Calculated properties

At the r2SCAN meta-GGA level, LiBSe2 in I-42d shows a formation energy of -0.66 eV/atom.

At the r2SCAN+rVV10 level, InPo in R3m, rhombohedral shows a formation energy of -0.29 eV/atom.

At the r2SCAN meta-GGA level, Au2ZrSn in I4/mmm, tetragonal shows a formation energy of -0.41 eV/atom.

According to r2SCAN meta-GGA, HfO2 in C2/m, monoclinic has a formation energy of -3.68 eV/atom. In the lab, HfO2 (phase not stated) shows a formation enthalpy of -1094 kJ/mol.

At the r2SCAN meta-GGA level, Ti2Pd3Au6 in C2/m, monoclinic shows a formation energy of -0.40 eV/atom.

At the r2SCAN+rVV10 level, Sr2CaIn2Bi4 in C2/m, monoclinic shows a formation energy of -0.70 eV/atom.

According to r2SCAN+U, BaLa2Cr2O7 in I4/mmm has a formation energy of -3.16 eV/atom.

At the r2SCAN meta-GGA level, CaBiTaO5 in Pbca, orthorhombic shows a formation energy of -2.67 eV/atom.